First-principles data

Within HSE06+SOC, AlGaN (68.75% Al)/AlGaN (31.25% Al) on a (10−10) Al0.3125Ga0.6875N substrate (remark: this method failed a lab check: barrier for holes) is found to have a hole barrier from the first layer into the second of -0.197 eV.

hexagonal MoTe2 (0001) contacted by hexagonal ScB2 (10-11) was studied in r2SCAN+rVV10 with HSE06 band edges (remark: this method failed a lab check: a barrier's change between two metals on one substrate), where its electron barrier equals 0.312 eV and its hole barrier equals 0.896 eV.

cubic La2Hf2O7 (110) on tetragonal BaSe3 (100) was studied in r2SCAN+rVV10, where its work of separation equals 0.439 J/m², its shortest distance across equals 2.51 Å and its interface dipole equals -1.32 eV.

Within r2SCAN, hexagonal AlBaGe (space group P-6m2, No. 187) is found to have a magnetic moment of 0.0 μB per atom.

Within HSE06+SOC, In0.6875Al0.0625Ga0.25As/In0.625Al0.125Ga0.25As on a (001) InP substrate is found to have an electron barrier from the first layer into the second of 0.0794 eV, a hole barrier from the first layer into the second of 0.0512 eV, a calculated first layer's gap of 0.578 eV and a calculated second layer's gap of 0.709 eV.

tetragonal CaHI (001) on hexagonal WSe2 (0001) was studied in r2SCAN+rVV10, where its work of separation equals 0.247 J/m², its shortest distance across equals 3.88 Å and its interface dipole equals 0.00528 eV.

the 2D heterostructure YOBr/HfS3 was studied in r2SCAN+rVV10 with HSE06 band edges, where its electron barrier from the lower sheet into the upper equals 2.47 eV.

B3 BeTe (110)/antifluorite Na2O (110), fit 2 was studied in r2SCAN+rVV10 with HSE06 band edges, where its valence offset (film less substrate) equals 2.55 eV and its conduction offset (film less substrate) equals 1.34 eV.

Within r2SCAN+rVV10, cubic BAs (110) on tetragonal CuAlS2 (101) is found to have a work of separation of 0.772 J/m², a shortest distance across of 1.90 Å and an interface dipole of -0.0913 eV.

Pm-3m FeRh(100) on Fd-3m MgRh2O4(100) was studied in r2SCAN+rVV10 with HSE06 band edges (remark: this method failed a lab check: a barrier's change between two metals on one substrate), where its electron barrier equals 1.92 eV and its hole barrier equals 1.20 eV.

Sr0.5Ca0.5ZrO3/La0.5Y0.5ScO3 on a (001) KNbO3 substrate was studied in a dielectric-dependent hybrid+SOC (remark: this method failed a lab check: barrier for electrons), where its electron barrier from the first layer into the second equals 0.906 eV.

Within r2SCAN+rVV10, orthorhombic Nd2S3 (100) on antifluorite Na2O (110) is found to have a work of separation of 1.21 J/m², a shortest distance across of 2.28 Å and an interface dipole of 2.72 eV.

Within r2SCAN+rVV10, fcc Ni (100) on tetragonal ZnP2 (001) is found to have a shortest distance across of 2.18 Å and an interface dipole of 0.805 eV.

Pt3Ba on amorphous Al2O3 was studied in r2SCAN (remark: a learned potential made the glass), where its work function of the parted electrode equals 2.00 eV and its unrelaxed work of separation equals 1.23 J/m².

Within r2SCAN+rVV10, hexagonal Re (0001) on trigonal Sm2O2Se (01-11) is found to have a shortest distance across of 2.14 Å and an interface dipole of 1.82 eV.

Within r2SCAN+rVV10 with HSE06 band edges, cubic NbRuSb (100)/cubic InP (100), fit 2 is found to have a valence offset (film less substrate) of 0.363 eV and a conduction offset (film less substrate) of -0.0259 eV.

Cu3Au-type HfIr3 (100) on orthorhombic perovskite BaTiO3 (100) was studied in r2SCAN+rVV10, where its shortest distance across equals 2.06 Å and its interface dipole equals 0.394 eV.

cubic Ba3SnO (110) on cubic FeRh (110) was studied in r2SCAN+rVV10, where its work of separation equals 1.43 J/m², its shortest distance across equals 3.19 Å and its contact potential equals -2.89 eV.

Within r2SCAN+rVV10 with HSE06 band edges, cubic CdSe (110)/hexagonal MoS2 (0001), fit 2 is found to have a valence offset (film less substrate) of -0.441 eV and a conduction offset (film less substrate) of -0.497 eV.

the Ga2AsSb (001)–TiSi2 interface was studied in r2SCAN with HSE06 band edges (remark: this method failed a lab check: a barrier's change between two contacts on one III–V crystal; this method failed a lab check: a barrier's change between two nitrides or other such compounds on Si or Ge), where its electron barrier equals 0.0847 eV and its hole barrier equals 0.327 eV.

orthorhombic K2SO4 (001)/tetragonal MgF2 (100) was studied in r2SCAN+rVV10 with HSE06 band edges, where its valence offset (film less substrate) equals 2.47 eV and its conduction offset (film less substrate) equals 0.416 eV.

Within HSE06+SOC, SiGe (37.5% Ge)/SiSn (12.5% Sn) on a (001) Si substrate is found to have an electron barrier from the first layer into the second of -0.158 eV, a hole barrier from the first layer into the second of -0.0983 eV, a calculated first layer's gap of 0.856 eV and a calculated second layer's gap of 0.600 eV.

Within r2SCAN+rVV10 with HSE06 band edges, cubic Ba2MgWO6 (110) contacted by face-centered cubic Al (100), fit 4 (remark: this method failed a lab check: a barrier's change between two metals on one substrate) is found to have an electron barrier of 0.175 eV and a hole barrier of 4.11 eV.

Within r2SCAN+rVV10 with HSE06 band edges, rhombohedral SnSb2Te4 (0001)/cubic Si (111), fit 2 is found to have a valence offset (film less substrate) of 0.218 eV and a conduction offset (film less substrate) of -0.680 eV.